A surface W atom (bonded to 10 W, and to O and 2 N of the adsorbate; 0.1 Å above the adsorbate-free surface's top heavy atom) beside intact adsorbed N2O on clean (110) surface of tungsten (surface coverage 0.88 nm⁻²) was studied in r²SCAN+rVV10 (remark: at best metastable, as a reacted form is lower), where its smallest bonded W–W distance equals 2.69 Å, its maximum W–W bond length equals 3.46 Å, its r(W_surf–O_ads) equals 2.01 Å, its shortest surface–adsorbate W–N distance equals 2.11 Å and its d_max(W–N) to the adsorbate equals 2.36 Å.
Within RPBE//rev-vdW-DF2, TaF* decomposition into Ta* and F* on the Si-terminated (10-12) surface of TaSi2 precovered with 3.9 Cl atoms per nm² (periodic surface cell of 1.53 square nanometres) is found to have an activation energy from the adsorbed reactant of 1.27 eV and a ΔΔE_TS (covered − clean, each vs. gas phase) of 0.22 eV.
Within r²SCAN on r²SCAN+rVV10 geometries, one Ar atom in amorphous HfAl2O5 (at one cell's bottleneck, in a ring of 4 Al, 2 Hf and 6 O atoms, centred 1.37 Å from the nearest atom of the undisturbed glass, closest contact Ar to Al 2.30 Å) (remark: not checked against measurements; a learned potential made the glass; bonds of the glass change; the top is approximate, as no saddle converged) is found to have a permeation barrier (highest point on the lowest-barrier path through the glass, relative to the free gas) of 5.54 eV and an E_TS − E_min for diffusion (TS: highest point of the easiest path through the glass, min: lowest-energy site) of 3.78 eV.
Within RPBE, an Ni self-adatom at a close-packed step on Ni(100) is found to have a relative energy of the lower-edge step site (terrace = 0) of -0.352 eV.
The complex formed by a hydrogen interstitial defect and a lanthanum-on-aluminum substitution in α-Al2O3 (charge 0, spin 1/2, about C1 symmetry, nucleus: O with 4 Al at 1.85 to 1.98 Å and 1 H at 2.08 Å, 2.08 Å from the atom with the most spin) was studied in DD-PBE0 on HSE06 geometries (remark: this charge is never the stable one), where its isotropic part of the ¹⁷O hyperfine tensor equals -35.8 MHz, its ¹⁷O anisotropic HFCC A_aniso (A∥ = A_iso + 2A_aniso) equals -8.33 MHz, its C_Q(¹⁷O) equals 2.25 MHz and its ∫(ρ↑ − ρ↓) dV over the atom's Voronoi cell equals 0.045 electrons.
Within optB86b-vdW on r²SCAN geometries, palladium diffusing by the vacancy mechanism in Al2Pt in Fm-3m, no. 225 (Al sublattice, paired with V_Al, rich limits at the elemental references or the onset of spontaneous vacancy formation, other compounds not considered) (remark: the same calculation in r2SCAN missed its lab check; diffusion in real samples may be far faster) is found to have an activation energy of diffusion with equilibrium vacancies, Pt-rich of 1.86 eV and an activation energy of diffusion with equilibrium vacancies, Al-rich of 3.19 eV.
Within collision-limit rate theory on PBE0-D3(BJ)//ωB97X-D3(BJ), the gas-phase protolysis Cu(acac)2 + CH3CH(CH3)OH → Cu(CH3CH(CH3)O)(acac) + Hacac (Hacac: acetylacetone (enol), acac: acetylacetonate) (remark: the same calculation in ωB97M-V missed its lab check on rates; no saddle was found, and the real rate may be far lower) is found to have an upper bound on log10 k_HPL at 100 °C (k in cm³/molecule/s) of -21.2, an upper bound on log10 k_HPL at 200 °C (k in cm³/molecule/s) of -18.5, an upper bound on log10 k_HPL at 300 °C (k in cm³/molecule/s) of -16.8 and an upper bound on log10 k_HPL at 400 °C (k in cm³/molecule/s) of -15.5.
one silicon atom on suspended defect-free monolayer 1H-WS2 (at the penetration transition state) was studied in r²SCAN+rVV10 (remark: bonds of the sheet break open), where its highest harmonic vibrational frequency of the guest (sheet fixed) equals 579 cm⁻¹, its harmonic frequency of the adsorbate's 2nd highest mode (frozen substrate) equals 431 cm⁻¹ and its wavenumber of the guest's 3rd highest vibration in the harmonic approximation (sheet immobilized) equals 234 cm⁻¹.
An O atom (bonded to 2 Ga and 1 Zn; 2.65 Å from the defect) at interstitial H (charge +1; as a hydroxyl; nearest metals Ga at 2.4 Å, Zn at 2.5 Å, Ga at 2.6 Å, Ga at 3.0 Å and Ga at 3.1 Å) in amorphous Ga-Zn-O with Ga:Zn = 2:1 was studied in LAK on r²SCAN geometries (remark: such values missed their lab check; a learned potential made the glass), where its ¹⁷O quadrupolar coupling constant C_Q equals 5.60 MHz.
the surface reaction Co(tmeda)(CH3)Cl(a) + H(a) → Co(tmeda)Cl(a) + CH4(a) on a Co(0001) slab (tmeda: tetramethylethylenediamine) was studied in harmonic transition-state theory on optB88-vdW//rev-vdW-DF2 (remark: the same calculation in rev-vdW-DF2 missed its lab check on barriers; the barrier may be far too high, as the path may not begin at the reactant's lowest pose; only an estimate, as no saddle converged; further bonds break past the saddle), where its log10 of the site-normalized forward rate constant in s⁻¹ at unit coverages, 200 °C equals -4.0, its log10 of the site-normalized forward rate constant in s⁻¹ at unit coverages, 300 °C equals -1.1 and its log10 of the site-normalized forward rate constant in s⁻¹ at unit coverages, 400 °C equals 0.9.
Within r²SCAN on HSE06 geometries, Be on Ga's site next to interstitial Li in beta-Ga2O3 in C2/m (charge +1, spin 1/2, on the Ga site with 4 O at a mean 1.84 Å, about Cs symmetry, nucleus: O with 4 Ga at 1.89 to 2.11 Å, 2.63 Å from the atom with the most spin, mean of 2 alike) (remark: in a test radical the isotropic part was over 25% off the all-electron value) is found to have an isotropic part of the ¹⁷O hyperfine tensor of -7.58 MHz and a ¹⁷O anisotropic HFCC A_aniso (A∥ = A_iso + 2A_aniso) of -8.96 MHz.
the aqueous cleavage of the Ge-O bond of Ge(GeH3)2(OH)-OGeH3 (a cluster model of germanium's native oxide) by water (neat H₂O, direct path not via an adduct, 3 added explicit H₂O) was studied in r²SCAN-D4/SMD//B3LYP-D4 (remark: this method missed its lab check; the change with temperature is unreliable), where its log10(k_Eyring/s⁻¹) per bond at 80 °C in pure water equals -0.5 and its log10(k_Eyring/s⁻¹) per bond at 160 °C in pure water equals 0.2.
aluminum diffusion along the Σ=5 (001) twist boundary of face-centred cubic Ir was studied in GGA-PBEsol (remark: the same calculation in r2SCAN missed its lab check), where its relative energy of substitutional Al, referenced to the most stable Al state there equals 0.00 eV, its E(Al_Ir + V_Ir pair) − E(most stable Al state there) equals 1.32 eV and its ΔE_int for Al (interstitial or interstitialcy, relative to the most stable Al state there) equals 2.01 eV.
Within RPBE//rev-vdW-DF2, the elementary step NH3* + Cl* → NH2* + HCl* on Si/Ti-terminated Ti5Si3(0001) (remark: the program warned about an electronic state) is found to have a barrier height from the separately adsorbed reactants of 2.41 eV.
Mg on Hf's site next to Si on Hf's site in HfO2 in Pca21 (charge -3, spin 1/2, about C1 symmetry, nucleus: O with 1 Si at 1.68 Å and 2 Hf at 2.17 to 2.21 Å, 1.68 Å from the atom with the most spin) was studied in HSE (remark: the electron may be partly the host's own), where its isotropic part of the ¹⁷O hyperfine tensor equals -69.6 MHz, its ¹⁷O anisotropic HFCC A_aniso (A∥ = A_iso + 2A_aniso) equals -10.9 MHz, its ∫(ρ↑ − ρ↓) dV over the atom's Voronoi cell equals 0.067 electrons, its N_s↑ − N_s↓ in the atom's PAW sphere equals 0.008 electrons and its atomic p spin population ρ_p (PAW sphere) equals 0.048 electrons.
Within r²SCAN + one-dimensional multiphonon theory with HSE06 coupling, Os on Ga's site in zinc-blende GaAs in F-43m (net spin 0 μB at charge +1 and 1 μB at charge 0) (remark: other routes probably dominate; such values missed their lab check badly, and real capture can be far faster) is found to have a direct multiphonon-emission cross section for valence-band hole capture at 300 K, q = 0 of 5.3e-20 cm².